| Crystal | Symmetry | System | Theory | Remark | Specific surface energy [J/m^2] |
|---|---|---|---|---|---|
| (4-3-11) TlHg3Cd3SnAs3Se12 surface | No. 146 | - | r²SCAN+rVV10 | perhaps lowered by a distortion | 0.50 |
| (010) RbKCdSn surface | No. 59 | - | DFT-r2SCAN | - | 0.22 |
| Sn3GeTe4 | R3m | (10-14) surface | r²SCAN+rVV10 | - | 0.39 |
| (221) Li2Cu5S5 surface | No. 5 | - | DFT-PBEsol | - | 0.49 |
| (02-21) Zn4Zr3TiN8 surface | No. 156 | - | DFT-r2SCAN | - | 1.40 |
| RbSbTeO6 | Imma | (103) surface | DFT-r2SCAN | may be polar | 1.24 |
| La2Bi2Ti3O12 | Aea2 | (131) surface | DFT-r2SCAN | - | 1.09 |
| (012) GdYH2O2 surface | No. 26 | - | DFT-r2SCAN | - | 0.80 |
| (130) Ta3GaC surface | No. 63 | - | DFT-r2SCAN | - | 2.19 |
| (111) BeCo2S4 surface | No. 227 | non-spin-polarized | DFT-r2SCAN | - | 1.18 |
| (210) InTaO3 surface | No. 227 | - | DFT-r2SCAN | - | 0.99 |
| (101) Zn2Ga2Te3 surface | No. 141 | - | r²SCAN+rVV10 | - | 0.62 |